Computed values

* vanadium sesquioxide (C2/m, no. 12), (100) facet, 19.9 Å thick layer: HSE06 density of states within about 0.2 eV of the Fermi energy 0.275 states/eV per atom
* CrMoCN (P3m1, no. 156), (11$\bar{2}$0) facet, 5.6 Å thick layer: PBEsol density of states within about 0.2 eV of the Fermi energy 0.653 states/eV per atom